Computed values

Calculations on the reaction B-N + H2 → B-H + H-N of one molecule with one B-N bond in amorphous sp²-bonded BN (at one 1.51 Å bond picked for a low transition state and for a low product, with the attacked B bonded to 3 N, and the leaving N to 3 B at angles of 105° and 135° to the bond, with the molecule beside it, before it reacts) with r2SCAN+rVV10 (remark: the glass is a bond-switching model) yield a distance of the departing nitrogen atom from the attacked boron atom of 1.51 Å, a B–H distance (attacked atom to the molecule's attacking atom) of 2.33 Å, a distance d(H–H) between the molecule's attacking atom and the atom being transferred of 0.75 Å and an interatomic distance between the departing N and the migrating H of 3.00 Å.
With PBEsol, we obtain for a 2-atom Sn cluster on Cu(111) (lowest form found, unreacted with the surface) (remark: the same calculation in r2SCAN+rVV10 missed its lab check; the program warned about an electronic state) a mean adsorption energy per atom relative to free atoms (positive = exothermic) of 3.89 eV.
Calculations on a surface Ru atom (bonded to 6 Al and 4 Ru, and to 2 Si of the adsorbate; 0.1 Å above the adsorbate-free surface's top heavy atom) beside reacted Si2Cl6 (split into Cl3Si2 (on Ru) and 3 × Cl (on Al and Ru)) on clean RuAl(110) surface (surface concentration Γ = 1.00 nm⁻²) with r2SCAN ΔSCF on r2SCAN+rVV10 geometries (remark: its lab check passed, but had no case like this; its calibration, in a metal, may not carry over; other products may be lower) yield a Ru 3d5/2 core-level binding energy (CLBE, Fermi-level reference, aligned to one measured peak) of 279.36 eV.
With r2SCAN, we obtain for the Σ5 (210)[001] symmetric tilt grain boundary in L1_2-type Al3Sc doped with interstitial fluorine (solute concentration per unit boundary area: 0.89 nm⁻²) (remark: not checked against measurements) an E_seg (best site, relative to the matching site in bulk Al3Sc, negative if bound) of -1.07 eV.
With LAK ΔSCF on r2SCAN geometries, we obtain for a Ti atom (bonded to 5 N at 2.06 to 2.13 Å; 2.2 Å from the defect's centre; 2.1 Å into the electrode from the electrode's outer plane) at an N vacancy (4.2 Å into the electrode from the electrode's outer plane) in a stack of monoclinic HfO2(010) between TiN(001) electrodes with 3.7 more O per nm² (remark: atoms' shifts narrowly missed their lab check; one small model of the interface) a Ti 2p3/2 core-electron binding energy (CEBE) from the Fermi level, with one-line calibration to experiment of 454.72 eV and a Ti 2p core-electron binding energy (CEBE) minus its mean inside the electrode without the defect of -0.12 eV.
With r2SCAN+rVV10, we obtain for SiMe3F adsorbed on Si(111), with one H on each top Si atom (non-dissociative adsorption, θ = 0.87 nm⁻²) an adsorption-induced deformation energy of the surface of 0.00 eV, a ΔE_def of the adsorbate of 0.00 eV, an E_int between the deformed adsorbate and surface of -0.25 eV and an E_ads,nl (nonlocal dispersion part of the adsorption energy) of -0.22 eV.
Calculations on H-doped Ru(0001)/bilayer graphene coincidence interface (1 solute per 0.82 nm², 13:16 surface-cell coincidence, twist 13.9°, graphene strain -1% and -1%) with RPBE+D4 (remark: not checked against measurements; an idealized interface, with no sites tried inside the graphene) yield a solute trapping energy at the most stable trap site relative to an interstitial site in bulk Ru, negative if trapped of -0.35 eV.
Calculations on WC [P-6m2] (WC-type structure, in shear on (0001) along [1-100], other stresses relaxed) with PBEsol (remark: the same calculation in r2SCAN missed its lab check) yield a theoretical strength in shear τ_th (first local maximum of the Cauchy stress) of 36.9 GPa.
Calculations on S substituting for Si at the (110) twin boundary in MnP-type NiSi (substituting for Si 1.9 Å from the boundary plane, one solute atom per 0.68 nm²) with r2SCAN (remark: not checked against measurements) yield a ΔE_seg from a substitutional site in bulk NiSi (negative = attractive) of -0.16 eV.
With PBEsol ΔSCF on r2SCAN+rVV10 geometries, we obtain for a Cl atom (in Cl4Ta; bonded to Ta, and to W of the surface; one of 3 alike) of reacted TaCl5 (split into Cl4Ta (on W) and Cl (on W)) on bare W(110) slab (surface concentration Γ = 0.88 nm⁻²) (remark: its lab check passed, but had no case like this; other products may be lower) a Cl 2p3/2 core-level binding energy (CLBE, Fermi-level reference, aligned to one measured peak) of 199.01 eV.
With transition-state theory on HSE06-D3(BJ)//r2SCAN+rVV10, we obtain for MoOCl4 adsorbed on a full inhibitor layer of acetic acid (bound by AcOH + OH* → C2H3O2* + H2O; 5.4 per nm²), less one molecule per cell, on a-Al2O3 with a surface OH coverage of 7.2 per nm² (at a gas pressure of 10 Pa, in a 1.11 nm² simulation cell) (remark: not checked against measurements; one patch of a glass that a learned potential made; the reference layer relaxed to a lower form; the slab has a lower form; with estimated vibrations) a base-10 logarithm of the equilibrium fractional coverage of the intact adsorbate at 400 °C, without reactions of -4.9.
Calculations on trimethylamine adsorbed on amorphous Si3N4 film surface with NH2 and NH site densities of 4.3 and 4.3 nm⁻², respectively (surface cell area 1.16 nm²) with transition-state theory on optB88-vdW//r2SCAN+rVV10 (remark: not checked against measurements; one patch of a glass that a learned potential made; the slab has a lower form) yield an Arrhenius E_a for molecular desorption at 250 °C of 0.54 eV, a base-10 logarithm of the rate constant for desorption of the intact molecule in s⁻¹ at 150 °C of 9.3, a base-10 logarithm of the rate constant for desorption of the intact molecule in s⁻¹ at 250 °C of 10.6, a base-10 logarithm of the rate constant for desorption of the intact molecule in s⁻¹ at 350 °C of 11.4 and a base-10 logarithm of the rate constant for desorption of the intact molecule in s⁻¹ at 450 °C of 12.0.
With r2SCAN+rVV10//PBE0-D3(BJ), we obtain for the gas-phase reaction cyclo[C(CHCH2)CHCHCHCHCH] → cyclo[C(CCH)CHCHCHCHCH] + H2 (remark: not checked against measurements) a reaction enthalpy at 298 K of 182.7 kJ/mol.
With ωB97M-V/SMD//B3LYP-D4 with 12 explicit outer waters and a learned potential's vibrations, we obtain for the aqueous conversion of [ZrF3(OH)2(H2O)]⁻ (octahedral, singlet) to [ZrF3(OH)2(H2O)2]⁻ (pentagonal bipyramidal, singlet) (water gained or lost referenced to the liquid) (remark: not checked against measurements; unsure by about 10 kJ/mol) a standard ΔG at 25 °C of 19.0 kJ/mol.
Calculations on an In atom (bonded to 6 O; 3.43 Å from the defect) at interstitial H (charge -1; as H on metal; nearest metals Zn at 1.7 Å, In at 1.9 Å, Ga at 2.4 Å, Zn at 3.2 Å and In at 3.3 Å) in amorphous In-Ga-Zn oxide (In:Ga:Zn = 3:1:2) with r2SCAN (remark: such values missed their lab check, which had only other elements; a learned potential made the glass; usually not the lowest form at this charge) yield a ¹¹⁵In NMR quadrupolar coupling parameter C_Q of 173 MHz and an electric field gradient asymmetry parameter of 0.05.
Calculations on the reaction [C2F3O2]* + Ru(EtCp)2 → EtCp* + [C2F3O2]Ru(EtCp) (Ru(EtCp)2 = bis(ethylcyclopentadienyl)ruthenium) at a full inhibitor layer of CF3COOH (bound by CF3COOH + OH* → C2O2F3* + H2O; 3.4 per nm²) on amorphous SiO2 with 4.1 OH per nm² (1.45 nm² cell) with HSE06-D3(BJ)//r2SCAN+rVV10 (remark: not checked against measurements; one patch of a glass that a learned potential made; the slab has a lower form) yield an energy of the adsorbed products relative to the separated reactants of 2.46 eV and a reaction energy to the fully separated products, referenced to the separated reactants of 2.43 eV.